{"formula": "rhombohedral LaAlO3", "sg": "R-3c", "case": "Si–N defect pair (Si_Al–N_O)", "xc": "hybrid DFT (HSE06)", "remark": "N_O–Si_Al(+5) may not be converged", "Eb (EF at the VBM, positive = bound) [eV]": -0.22}